DFT results

SevenNet-0 (machine-learned potential) predicts that InScO₃ (P3m1) has a stiffness matrix element C11 of 226.2 GPa, a stiffness matrix element C12 of 139.6 GPa, a stiffness matrix element C13 of 70.69 GPa, a stiffness matrix element C33 of 162.6 GPa and a stiffness matrix element C44 of 46.26 GPa.

MACE-MPA-0 (machine-learned potential) gives K₃LiO₂ (Pn-3m) a stiffness matrix element C11 of 69.92 GPa, a stiffness matrix element C12 of 6.70 GPa and a stiffness matrix element C44 of -156.2 GPa.

When V (Im-3m) is measured, the C11 is 229 GPa (bcc), the C12 is 119 GPa (bcc) and the C44 is 42.6 GPa (cubic, single crystal, 293 K). PET-OMAD-S (machine-learned potential) predicts that vanadium (Im-3m) has a stiffness matrix element C11 of 214.2 GPa, a stiffness matrix element C12 of 136.2 GPa and a stiffness matrix element C44 of -5.29 GPa.

DFT (PBE) predicts that Li₂HCl (P4/mbm) (remark: doubtful: the cell is unstable against strain in DFT) has a stiffness matrix element C11 of -432.0 GPa, a stiffness matrix element C12 of 508.3 GPa, a stiffness matrix element C13 of -8.81 GPa, a stiffness matrix element C33 of 139.2 GPa and a stiffness matrix element C44 of -22.58 GPa.

SevenNet-l3i5 (machine-learned potential) gives CsP₄F₁₃ (I-4) a stiffness matrix element C11 of 5.82 GPa, a stiffness matrix element C12 of 8.79 GPa, a stiffness matrix element C13 of 6.61 GPa, a stiffness matrix element C33 of 19.71 GPa and a stiffness matrix element C44 of 4.48 GPa.

PET-OMat-S (machine-learned potential) predicts that Ga₂TeS (R-3m) has a stiffness matrix element C11 of 66.83 GPa, a stiffness matrix element C12 of 42.19 GPa, a stiffness matrix element C13 of 43.70 GPa, a stiffness matrix element C33 of 68.89 GPa and a stiffness matrix element C44 of 9.95 GPa.

MACE-MPA-0 (machine-learned potential) predicts that Ni₆BC₂ (P-62m) has a stiffness matrix element C11 of -599.2 GPa, a stiffness matrix element C12 of 1140 GPa, a stiffness matrix element C13 of 200.5 GPa, a stiffness matrix element C33 of 283.1 GPa and a stiffness matrix element C44 of 101.4 GPa.

PET-OMat-S (machine-learned potential) predicts that Cu₂InSb (P4/mmm) has a stiffness matrix element C11 of 69.69 GPa, a stiffness matrix element C12 of 67.19 GPa, a stiffness matrix element C13 of 64.60 GPa, a stiffness matrix element C33 of 84.48 GPa and a stiffness matrix element C44 of -6.91 GPa.

MACE-MPA-0 (machine-learned potential) predicts that BaPbP (P-6m2) has a stiffness matrix element C11 of 57.14 GPa, a stiffness matrix element C12 of 65.54 GPa, a stiffness matrix element C13 of 15.38 GPa, a stiffness matrix element C33 of 62.06 GPa and a stiffness matrix element C44 of 14.59 GPa.

MACE-MPA-0 (machine-learned potential) predicts that AuMnSb (P4/nmm) has a stiffness matrix element C11 of 69.07 GPa, a stiffness matrix element C12 of 74.42 GPa, a stiffness matrix element C13 of 47.00 GPa, a stiffness matrix element C33 of 84.17 GPa and a stiffness matrix element C44 of 6.86 GPa.

DFT (PBE) predicts that WAl (P4/mmm) (remark: doubtful: the cell is unstable against strain in DFT) has a stiffness matrix element C11 of 418.6 GPa, a stiffness matrix element C12 of 71.50 GPa, a stiffness matrix element C13 of 120.3 GPa, a stiffness matrix element C33 of 298.5 GPa and a stiffness matrix element C44 of 79.89 GPa.

SevenNet-0 (machine-learned potential) gives B2 CdAg a stiffness matrix element C11 of 58.98 GPa, a stiffness matrix element C12 of 73.65 GPa and a stiffness matrix element C44 of 20.12 GPa.

PET-OMat-S (machine-learned potential) gives Sn₂SbI (P3m1) a stiffness matrix element C11 of 28.92 GPa, a stiffness matrix element C12 of 8.15 GPa, a stiffness matrix element C13 of 6.03 GPa, a stiffness matrix element C33 of 15.18 GPa and a stiffness matrix element C44 of -0.52 GPa.

PET-OMAD-S (machine-learned potential) gives V₆AsN₂ (P312) a stiffness matrix element C11 of 213.3 GPa, a stiffness matrix element C12 of 205.8 GPa, a stiffness matrix element C13 of 180.7 GPa, a stiffness matrix element C33 of 309.4 GPa and a stiffness matrix element C44 of 119.7 GPa.

PET-OMat-S+D3(BJ) (machine-learned potential) gives LuCuAsI (P3m1) a stiffness matrix element C11 of 55.25 GPa, a stiffness matrix element C12 of 52.36 GPa, a stiffness matrix element C13 of 30.36 GPa, a stiffness matrix element C33 of 57.54 GPa and a stiffness matrix element C44 of -36.82 GPa.

PET-OMat-S (machine-learned potential) gives Cr₃CoPdNi (P4mm) a stiffness matrix element C11 of 127.6 GPa, a stiffness matrix element C12 of 222.3 GPa, a stiffness matrix element C13 of 107.8 GPa, a stiffness matrix element C33 of 225.8 GPa and a stiffness matrix element C44 of 97.27 GPa.

GFN1-xTB (tight binding) gives Ru₇Ni (Im-3m) a stiffness matrix element C11 of -10.16 GPa, a stiffness matrix element C12 of 247.1 GPa and a stiffness matrix element C44 of 31.17 GPa.

MACE-MPA-0 (machine-learned potential) gives YLuO₃ (R-3c) a stiffness matrix element C11 of -1934 GPa, a stiffness matrix element C12 of 2366 GPa, a stiffness matrix element C13 of 65.55 GPa, a stiffness matrix element C33 of 172.5 GPa and a stiffness matrix element C44 of 54.99 GPa.

PET-OMat-S (machine-learned potential) gives RbAgI₂ (P-3m1) a stiffness matrix element C11 of 24.89 GPa, a stiffness matrix element C12 of 15.63 GPa, a stiffness matrix element C13 of 13.22 GPa, a stiffness matrix element C33 of 34.27 GPa and a stiffness matrix element C44 of 4.21 GPa.

PET-MAD-S 1.6 (machine-learned potential) gives GaHfP₂F (P-6m2) a stiffness matrix element C11 of 77.27 GPa, a stiffness matrix element C12 of 83.76 GPa, a stiffness matrix element C13 of 68.82 GPa, a stiffness matrix element C33 of 255.2 GPa and a stiffness matrix element C44 of 29.20 GPa.

PET-MAD-S 1.6 (machine-learned potential) predicts that Ta4GeC3 (P-43m) has a stiffness matrix element C11 of 237.6 GPa, a stiffness matrix element C12 of 108.1 GPa and a stiffness matrix element C44 of -6.94 GPa.

PET-MAD-S 1.6 (machine-learned potential) gives cuprite-type Ag2O (Pn-3m) a stiffness matrix element C11 of 82.40 GPa, a stiffness matrix element C12 of 79.68 GPa and a stiffness matrix element C44 of -1.88 GPa.

optB86b-vdW predicts that GeO (P4/nmm) (remark: doubtful: the cell is unstable against strain in DFT) has a stiffness matrix element C11 of 110.9 GPa, a stiffness matrix element C12 of 125.3 GPa, a stiffness matrix element C13 of 14.26 GPa, a stiffness matrix element C33 of 49.03 GPa and a stiffness matrix element C44 of 29.74 GPa.

MACE-MPA-0 (machine-learned potential) predicts that PtNi₄Si₅ (P4/mmm) has a stiffness matrix element C11 of 211.8 GPa, a stiffness matrix element C12 of 171.4 GPa, a stiffness matrix element C13 of 176.3 GPa, a stiffness matrix element C33 of 194.5 GPa and a stiffness matrix element C44 of -184.6 GPa.